Simulation summary

Crystal & Symmetry & Case & Method & Remark & Net p spin on the atom (in its PAW sphere) [electrons] \\
\hline
α-quartz SiO₂ & - & tin dopant on a silicon site, charge -1, spin 1/2, about C1 symmetry, nucleus: O with 1 Si at 1.59 Å and 1 Sn at 2.07 Å, 2.07 Å from the atom with the most spin & HSE & a lower, rearranged state exists & 0.153 \\
monoclinic HfO2 & P21/c & As on Hf's site, charge 0, spin 1/2, about C1 symmetry, nucleus: O with 3 Hf at 2.09 to 2.20 Å and 1 As at 2.40 Å, 2.4 Å from the atom with the most spin & HSE & this charge is never the stable one & 0.048 \\